PBEsol predicts that MgTi3N [No. 221] has a resistivity ρ at 300 K of 31.9 micro-ohm cm.

r2SCAN gives TiNiSi4 [No. 166] a resistivity ρ at 300 K of 29.8 micro-ohm cm.

PBEsol predicts that Ta2V4CN2 [C2] (on the lattice of Ta2Nb4CN2) has a resistivity ρ at 300 K of 68.5 micro-ohm cm.

r2SCAN gives potassium [No. 229] (+1% (001) biaxial strain) a resistivity ρ at 300 K of 3.7 micro-ohm cm. When unstrained K (Im-3m) is measured, the resistivity is 6.1 μΩ cm (273 K, bulk metal).

r2SCAN gives NbIr3 [No. 194] a resistivity ρ at 300 K of 8.7 micro-ohm cm.

PBEsol predicts that LaCuAl3 [I4mm] has a resistivity ρ at 300 K of 13.2 micro-ohm cm.

PBEsol predicts that RhCu4 [No. 139] has a resistivity ρ at 300 K of 9.7 micro-ohm cm.

PBEsol predicts that ZrTa2W3 [No. 10] has a resistivity ρ at 300 K of 16.8 micro-ohm cm.

PBEsol predicts that LaNiRuGe2 [No. 119] has a resistivity ρ at 300 K of 21.4 micro-ohm cm.

r2SCAN gives VAl2 [Cmmm] a resistivity ρ at 300 K of 26.4 micro-ohm cm.

r2SCAN predicts that MgLaNi2As2 [No. 164] has a resistivity ρ at 300 K of 46.9 micro-ohm cm.

r2SCAN gives HfTaW4 [Cmmm] a resistivity ρ at 300 K of 9.4 micro-ohm cm.